monoclinic HfTiN₂ [C2, No. 5], -1.2% biaxial strain in the (001) plane
functional: PET-MAD-S 1.6 (machine-learned potential)
mean atomic volume: 10.5 Å³ per atom

B2 CoFe [Pm3̄m, No. 221]
functional: RPBE
net spin moment: 2.28 μ_B/atom
lab value: saturation moment per atom = 2.35 μB (CuZn type, 0 K, ordered state)

RuTiV2O8 [Cm], on the lattice of HfTiV2O8
functional: PBE
density of states within about 0.4 eV of the Fermi energy: 0.318 states/eV per atom
spin polarization near the Fermi level: 34.19 %
largest local magnetic moment (spin contribution): 0.432 μB

orthorhombic RuTaO₄ [Cmmm, No. 65]
functional: WC
computed band gap Eg: 0.00 eV

orthorhombic TaNbO₅ [Pmn2₁, No. 31], -1.5% biaxial strain in the (001) plane
functional: SevenNet-0 (machine-learned potential)
mean atomic volume: 14.2 Å³ per atom

Pr2Co14Al3 [R-3m]
functional: PBE
a: 8.439 angstrom
c: 12.40 angstrom

Ta5NbSb2 [P-4m2], +2% biaxial strain in the (001) plane, other dimensions held
functional: LDA
density of states within about 0.2 eV of the Fermi energy: 0.423 states/eV per atom

TiCo6Pb3Si3 [P3m1]
functional: PET-OMat-S (machine-learned potential)
lowest zone-center optical phonon frequency (negative if imaginary): -113.3 cm^-1